DFT results

When B solute atom at the [001] symmetric tilt Σ5 (210) grain boundary in face-centred cubic Cu (area per solute atom of 0.86 nm²) is calculated with GGA-PBEsol (remark: the same calculation in r2SCAN missed its lab check), the E_seg at the most stable segregation site, relative to an interstitial site in bulk Cu (negative if bound) is -1.69 eV.